Compound  Case  Method  Remark  E$_b$ (Marcus), electron capture, q = +2 [eV]  Classical hole trapping barrier from configuration-coordinate potential energy curves, defect charge +1 before capture [eV]  Hole capture barrier from Marcus theory (initial charge state +1) [eV]
wurtzite GaN  gallium–nitrogen divacancy, μ$_{tot}$(q = +2) = 2 μB, μ$_{tot}$(q = +1) = 1 μB  DD-r2SCAN  such barriers missed their lab check, and real ones can be far lower  1.66  0.31  0.10